Simulation summary

Formula & Case & Theory & EA [eV] \\
\hline
boron nitride & freestanding sheet & r2SCAN meta-GGA & 0.80 \\
WMoSe4 & sheet, +3.6% uniaxial strain in its plane, at right angles to a shortest lattice vector & DFT (PBE) & 3.73 \\